| Compound | Space group | Case | Method | Remark | Result |
|---|---|---|---|---|---|
| Ru(CH2C(CH)CH2)(CO)3 adsorbed on Ru(0001) | - | - | rev-vdW-DF2 | a ligand is bound by another atom than usual | shortest ruthenium-ruthenium bond from adsorbate to surface 2.60 Å; nearest surface Ru distance from adsorbate C 2.04 Å; nearest surface Ru distance from adsorbate H 1.95 Å; maximum C–H bond distance in the adsorbate 1.16 Å; longest C-C bond length in the adsorbate 1.47 Å; maximum Ru–C bond distance in the adsorbate 2.15 Å |
| monoclinic hafnium oxide | - | nitrogen interstitial defect (N_i), μ_tot(q = +1) = 0 μB, μ_tot(q = 0) = 1 μB, q = 0 in a metastable atomic configuration | DD-r2SCAN | depends on the cell's size; the carrier changes its orbital on the way; from an extrapolated curve; such barriers missed their lab check, and real ones can be far lower | classical electron trapping barrier from configuration-coordinate potential energy curves, defect charge +1 before capture 0.03 eV; non-radiative electron-capture barrier by Marcus theory, starting from charge state +1 0.05 eV |
| bixbyite indium oxide | Ia-3, no. 206 | indium vacancy (V_In), In site, CN = 6 (O), d_avg = 2.19 Å, M = 1 μB (q = 0), 0 μB (q = -1) | r2SCAN meta-GGA | one charge is never the lowest (negative U); a lower electronic state was found; such values missed their lab check | Franck–Condon energy E_FC in final charge state 0, from the ground-state geometry of initial charge state -1 0.95 eV; Huang–Rhys factor S for relaxation in charge state 0 from the geometry of charge state -1 28; effective phonon frequency ħΩ for charge state 0 in the 0/-1 configuration coordinate diagram 29 meV; Franck–Condon energy E_FC in final charge state -1, from the ground-state geometry of initial charge state 0 1.21 eV; Huang–Rhys factor S for relaxation in charge state -1 from the geometry of charge state 0 38; effective phonon frequency ħΩ for charge state -1 in the 0/-1 configuration coordinate diagram 29 meV |
| dangling bond on a Ge atom back-bonded to two Ge and one Si, near the interface between SiO2 and unstrained Si0.25Ge0.75(001) | - | 0.5 angstroms inside the Si0.25Ge0.75 from interface 2 | HSE06 hybrid DFT | one site in one model; this method failed its lab check on Si and SiC | E(0/-1) − E_V, with E_V of Si0.25Ge0.75 0.34 eV; E_C − E_t (0/-1, Si0.25Ge0.75) 0.50 eV; trap energy E_T − E_V for the 0/-1 transition, with respect to the a-SiO2 valence band 4.72 eV; trap level (0/-1) below E_C of a-SiO2 2.76 eV |
| O vacancy with added 2 F near the interface of orthorhombic Hf0.5Zr0.5O2(100) on amorphous SiO2 | - | in orthorhombic Hf0.5Zr0.5O2, 0.3 Å from interface 1 | HSE06 hybrid DFT | one site in one model; this method missed its lab check | defect charge transition energy (+1/0) above the valence band edge of orthorhombic Hf0.5Zr0.5O2 1.11 eV |
| amorphous In-Ga-Zn-O (In:Ga:Zn = 4:1:1) | - | O atom (of a hydroxyl; neighbours In at 2.11 Å (which has 5 O), In at 2.15 Å (5 O); H at 0.990 Å; 0.99 Å from the defect) at interstitial H (charge +1; as a hydroxyl; nearest metals In at 2.6 Å, In at 2.6 Å, In at 2.7 Å, In at 3.2 Å and In at 3.5 Å), smeared by 1 eV, energy axis anchored to the peak position measured for ZnO | LAK with a full core hole on r2SCAN geometries | not checked against measurements; a learned potential made the glass; the structure isn't a minimum in HSE06 | absolute height of the 1st of 2 peaks in the oxygen K-edge absorption spectrum 1.26 Mb; σ_peak (O K-edge, 2nd of 2 peaks) 0.40 Mb |
| the reaction BH2F* → BH2* + F* on Mo(111) | - | - | optB88-vdW//rev-vdW-DF2 | not checked against measurements | ΔE_r (each adsorbed species calculated separately) -0.62 eV |
| clean Rh(111) | - | C atom (bonded to H and 2 C, and to Rh of the surface; one of 2 alike) of intact adsorbed pyrrole, at a coverage of 1.01/nm² | r2SCAN on r2SCAN+rVV10 geometries | - | ground-state Bader charge of C -0.09 e; Bader atomic charge q(C) in the core-hole final state, hole charge counted -1.15 e; adsorbate's uptake of Bader electrons in response to core ionisation (overstates the charge transfer) 0.83 |
| MgCl2 (bulk) | R-3m | etch reaction MgCl2(s) + PEt3(g) → MgCl2(PEt3)(g) | ωB97M-V//r2SCAN+rVV10 | only r2SCAN+rVV10 has a lab check's verdict | overall reaction energy, normalized per atom removed 1.49 eV |
| gaseous Fe(iPr-amd)2 | - | iPr-amd: N,N'-diisopropylacetamidinato | PBE0-D3(BJ) | - | shortest Fe-N bond length (center to ligand) 2.032 Å; largest Fe-N separation between central Fe and a ligand N 2.037 Å; intrinsic atomic orbital charge on the central Fe 1.20 e; q_Bader(Fe), central atom 1.30 e |
| initially clean wurtzite ZnO (10-10) with 8.9 O per nm² replaced by F at 2 F per O | - | reaction O(surface) + F2(g) → 2 F(surface) + 1/2 O2(g), 1.34 nm² surface cell | HSE06//r2SCAN+rVV10 | not checked against measurements | integral reaction energy at this coverage, averaged from zero coverage -4.58 eV |
| gaseous MoO2Cl2 | - | 10 Pa partial pressure, N2 buffer gas at 100 Pa | r2SCAN-D4//PBE0-D3(BJ) | not checked against measurements | lg of the equilibrium fraction of formula units occurring as monomers at 100 °C 0.0; lg of the equilibrium fraction of formula units occurring as monomers at 200 °C 0.0; lg of the equilibrium fraction of formula units occurring as monomers at 300 °C 0.0; lg of the equilibrium fraction of formula units occurring as monomers at 400 °C 0.0 |
| the gas-phase ligand exchange PtCl2(CO)2 + SiH3N(CH3)2 → Pt(N(CH3)2)Cl(CO)2 + SiH3Cl | - | - | CCSD(T)//ωB97X-D3(BJ) | not checked against measurements | ΔH_r(T = 298 K) 33.6 kJ/mol |
| aqueous cleavage of the Si-N bond of SiF3-NHSiH3 (a cluster model of silicon nitride) by acetic acid | - | 3 additional explicit H₂O, etchant at 1 mol L⁻¹, associative reaction path | ωB97M-V/SMD//B3LYP-D4 | this method missed its lab check | reactant complex (RC) electronic energy relative to infinitely separated reactants -30.4 kJ/mol; electronic energy of the first intermediate (adduct) relative to the separated reactants -49.9 kJ/mol; E_el(TS2, H transfer) − E_el(separated reactants) -46.1 kJ/mol; electronic energy of the addition intermediate Int2 relative to the separated-reactant asymptote -51.2 kJ/mol; electronic energy of TS3 (H transfer) relative to the separated reactants -44.6 kJ/mol; electronic energy of INT3 (adduct) relative to the separated reactants -79.9 kJ/mol |
| gaseous PdMe | - | name: methylpalladium | binary-encounter-Bethe (BEB) theory on Hartree-Fock orbitals with an ωB97M-V threshold | not checked against measurements; Hartree-Fock's electronic state may differ from DFT's | maximum total ionisation cross section by electron impact 9.13 Å²; E(σ_max) for electron-impact ionization 76 eV |
| C14 Laves phase Li2Ca | P63/mmc | r2SCAN structure | HSE06 + Boltzmann transport with a constant mean free path | not checked against measurements | orbital MR (B ⊥ I, Bλ = 100 T nm, three-axis average) 8.0 %; orbital MR (B ⊥ I, Bλ = 1000 T nm, three-axis average) 110 %; orbital Δρ_∥/ρ_0 averaged over three axes at Bℓ = 100 T·nm 4.3 %; orbital Δρ_∥/ρ_0 averaged over three axes at Bℓ = 1000 T·nm 47 % |
| the reaction CH3CCH* → CH2CCH* + H* on W(110) | - | - | harmonic transition-state theory on r2SCAN+rVV10//rev-vdW-DF2 | the same calculation in rev-vdW-DF2 missed its lab check on barriers | lg(k_fwd/s⁻¹) at 200 °C 6.8; lg(k_fwd/s⁻¹) at 300 °C 7.8; lg(k_fwd/s⁻¹) at 400 °C 8.6; log10 of the reverse rate constant in s⁻¹ at 300 °C, per site at unit coverages 7.3; log10 of the reaction probability per gas-surface collision at 300 °C 0.0 |
| gallium phosphide | F-43m, no. 216 | shear displacement of 1/6[11-2] across the (111) slip plane, glide set | r2SCAN meta-GGA | not checked against measurements | γ_usf with in-plane atomic positions held fixed and relaxation along the plane normal 1437 mJ/m²; position of the unstable stacking fault as a fraction of the slip vector (normal relaxation only) 0.5; peak restoring shear stress from the GSFE curve, normal-only relaxation 21.27 GPa; generalized stacking fault energy (GSFE) at the end of the slip path, relaxed only normal to the fault plane 46.4 mJ/m² |
| amorphous Al2O3 on amorphous SiO2 | - | O atom (bonded to 3 Al at 1.73 to 1.91 Å; 2.2 Å from the defect's centre; 5.2 Å into the amorphous Al2O3 from the interface) at an O vacancy (charge 0; 4.4 Å into the amorphous Al2O3 from the interface) in a stack | PBEsol ΔSCF on HSE06 geometries | atoms' shifts narrowly missed their lab check; one small model of the interface; includes a wider rearrangement of the stack; atoms move off their sites | O 1s core-level shift relative to the same atom in the defect-free structure -0.55 eV; O 1s core-level shift in the initial-state approximation, with respect to the same atom in the absence of the defect -0.24 eV; final-state term of ΔE_B(O 1s) relative to the same atom in the defect-free model -0.31 eV |
| two-atom system of uncharged Tc and Sn in free space | - | zero of energy at infinitely separated atoms, lowest electronic state obtained | scalar-relativistic CCSD(T) | not checked against measurements | pair potential V(r) at r = 1 Å 240.1 eV; pair potential V(r) at r = 1.1 Å 158.3 eV; pair potential V(r) at r = 1.2 Å 104.9 eV; pair potential V(r) at r = 1.3 Å 69.50 eV; pair potential V(r) at r = 1.5 Å 30.44 eV; pair potential V(r) at r = 1.6 Å 19.45 eV |
| indium gallium zinc oxide | R3m, no. 160 | erbium on the zinc site (Er_Zn), under the most favourable growth conditions for the dopant, Δμ_Er = -5.07 eV and Δμ_Zn = -0.21 eV relative to the elemental phases | r2SCAN with HSE06 band edges + a hydrogenic model with r2SCAN's band mass | the guest's 4f shell is frozen; not checked against measurements | ΔE_f(q = 0) with the Fermi energy at the VBM 0.92 eV |
| single interstitial Ru atom in a-Hf41Si11N48 | - | initially placed in the largest voids and relaxed, averaged over sites | PBEsol on r2SCAN geometries | not checked against measurements; a learned potential made the glass | E_sol (ref. bulk Ru) -0.09 eV |
| OH-covered Cu2O(100) (5.6 bridging OH per nm²), a model for native Cu oxide | - | reaction butanal → butanal* (bound by its C and its O), surface cell area 1.43 nm², p = 10 Pa | transition-state theory on optB88-vdW//r2SCAN+rVV10 | r2SCAN+rVV10 missed its lab check on sticking probabilities; the product can fall back, so it assumes a further step that takes 1 s | log10(net TOF / s⁻¹) at 150 °C, without competing reactions -6.2; log10(net TOF / s⁻¹) at 250 °C, without competing reactions -7.8; log10(net TOF / s⁻¹) at 350 °C, without competing reactions -8.9; log10(net TOF / s⁻¹) at 450 °C, without competing reactions -9.7 |
| amorphous SiO2 surface with an OH density of 4.1 nm⁻² | - | reaction O-[C3H9Si]* + HfCl4 → O-HfCl3* + [C3H9Si]Cl at a full inhibitor layer of (dimethylamino)trimethylsilane (bound by SiMe3(NMe2) + H* → SiC3H9* + C2H7N; 2.8 per nm²), surface cell area 1.45 nm², p = 10 Pa | transition-state theory on ωB97M-V//r2SCAN+rVV10 | not checked against measurements; one patch of a glass that a learned potential made; the slab has a lower form; with estimated vibrations | common logarithm of the forward reaction rate coefficient (per second, from the adsorbed state) at 250 °C 0.3 |
| amorphous Ga2O3 | - | O atom (bonded to 3 Ga at 1.82 to 1.97 Å), defect-free, quenched sample 2 | LAK on r2SCAN geometries | such values missed their lab check; a learned potential made the glass | ¹⁷O QCC (C_Q) 5.88 MHz |
| gas-phase reaction ZrF(OH)3 → ZrF(OH)2 + OH | - | - | ωB97M-V//PBE0-D3(BJ) | not checked against measurements | bond dissociation enthalpy at 298 K 526.6 kJ/mol; Gibbs free energy of reaction at 298 K and 1 bar 483 kJ/mol; Gibbs free energy of reaction at 500 K and 1 bar 455 kJ/mol; Gibbs free energy of reaction at 700 K and 1 bar 428 kJ/mol |
| the reaction SiH3CH3* → CH3* + SiH3* on Ni-terminated δ-Ni2Si(100) (axes b < a < c) | - | - | optB88-vdW//rev-vdW-DF2 | the same calculation in rev-vdW-DF2 missed its lab check; it probably has a faster way to split; an earlier saddle may be higher | E_a from the adsorbed reactant 0.99 eV; TS energy vs. gas-phase reactant -0.67 eV |
| gas-phase oxidative addition Rh(EtCp) + SiH4 → RhH(EtCp)(SiH3) | - | - | r2SCAN-D4//ωB97X-D3(BJ) | the same calculation in ωB97M-V missed its lab check on activation energies | H(TS) − H(separated reactants) at 298 K for triplet step 2 of 2 -111.9 kJ/mol |
| gas-phase electron-impact dissociative ionization MoF(OH) + e⁻ → F⁺ + Mo(OH) + 2e⁻ | - | - | CCSD(T)//ωB97X-D3(BJ) | not checked against measurements | thermochemical reaction threshold ΔE(0 K) 22.74 eV |
| Al7BN8 | Cm | Mo on Al's site, an ordered alloy, on the 4b site with 4 N neighbours at a mean 1.90 Å | r2SCAN with HSE06 band edges | - | ZPL (e⁻ capture at q = +2) 2.81 eV; relaxation energy for electron capture in charge state +2 0.73 eV; average phonon energy ⟨ħω⟩ for electron trapping at a defect of charge +2 84 meV; classical barrier for nonradiative electron capture in the +2 charge state 1.47 eV; emission linewidth at 300 K for electron capture by the +2 charge state 0.61 eV |
| free-standing (111) slab of polar orthorhombic (Pca21) ZrO2 with 5 cation layers | - | polar axis: c, adsorbed H2O: 1 per face, cell area: 46 Å² | LDA on r2SCAN+rVV10 geometries | the same calculation in r2SCAN+rVV10 missed its lab check; includes the effect of the field from its faces' net charge; it may have no barrier to the lower form; only metastable | reaction energy per H2O taken up by the bare film (negative if exothermic) -1.960 eV |
| gas-phase reaction In(MeCp) → In + MeCp | - | - | PBE0-D3(BJ) | not checked against measurements; spin-orbit coupling is treated only roughly | bond dissociation enthalpy at 298 K 289.8 kJ/mol; ΔS(298 K, 1 bar) for the reaction 135 J/(mol K) |